crystal, case, functional, remark, "bulk-to-segregation-site energy difference for the solute, substitutional in bulk RuAl as reference (negative = exothermic segregation) [eV]"
Si substituting for Ru at the Σ5 (210)[001] symmetric tilt grain boundary in CsCl-type RuAl, "substituting for Ru 2.8 Å from the boundary plane, one solute atom per 1.19 nm²", r²SCAN, not checked against measurements, -0.47